Calculated properties

Task: estimate the DFT-PBEsol result for Ca2Rh6B(110) (Fm-3m, no. 225).
Answer: vacuum work function 4.0 eV

Task: estimate the DFT-r2SCAN result for the (310) surface of Ni4Si (I4/m) (no spin).
Answer: vacuum work function 4.9 eV

Task: estimate the DFT-r2SCAN result for the (112) surface of TaPt5Al (P4/mmm).
Answer: vacuum work function 5.3 eV

Q: What does r²SCAN+rVV10 give for the (001) surface of K2Co3Ga13 (Pmma) (no spin)?
A: The vacuum work function is 1.8 eV.

Q: What does DFT-r2SCAN give for NbPtAl(11-20) (P63/mmc, no. 194)?
A: The vacuum work function is 4.8 eV.

Task: estimate the DFT-r2SCAN result for FeCo4Al(310) (C2/m, no. 12).
Answer: vacuum work function 4.8 eV

Task: estimate the DFT-r2SCAN result for BaSrScGaSnO3(100) (P4/nmm, no. 129).
Answer: vacuum work function 2.5 eV

Q: What does DFT-r2SCAN give for Heusler AgAuZn2(110)?
A: The vacuum work function is 4.7 eV.